DFT results

| formula | space group | system | experiment | theory | calculated band gap [eV] |
|---|---|---|---|---|---|
| MgO | - | under biaxial strain of +2.4% in the (110) plane | unstrained MgO (rock salt, Fm-3m): band gap 7.7 eV | DD-r2SCANH | 7.91 |
| NiRh2Ga3 | No. 123 | - | - | HSE06 | 0.00 |
| CaZr2TeO8 | Cmmm | +3% biaxial strain in the (001) plane | - | HSE06 | 3.66 |
| chalcopyrite CuGaSe2 | No. 122 | under uniaxial strain of +1.6% in the [100] direction | unstrained CuGaSe2 (I-42d): band gap 1.6 eV | DD-RSH-CAM | 1.75 |
| Cu2MgGeS2Te2 | No. 42 | - | - | PBEsol | 0.23 |
| MgIn2Se2Te2 | C2 | - | - | PBEsol | 1.00 |
| FeNi7 | Fm-3m | - | - | LAK | 0.00 |
| SnGe2Te6 | No. 15 | - | - | HSE12 | 1.35 |
| MgGe2S2Se | No. 71 | - | - | mBEEF | 0.88 |
| PtNiAgAl3 | No. 99 | in the unit cell of PtNiCuAl3 | - | HSE06 | 0.00 |
| ordered Zr0.5Ti0.5MoN2 | No. 47 | - | - | HSE06 | 0.00 |
| RhPt2Sn | P4/mmm | - | - | HSEsol | 0.00 |
| MnAl | No. 221 | under biaxial strain of -1.6% in the (110) plane | - | HSE06 | 0.00 |
| GaAl3As3P | Pmm2 | - | - | HSE06 | 1.99 |
| Sc3Te2Se | No. 164 | under uniaxial strain of -3% in the [0001] direction | - | sX-LDA | 0.00 |
| ordered Cd0.5Hg0.25Mg0.25S | No. 25 | - | - | GW (G₀W₀@PBEsol) | 1.76 |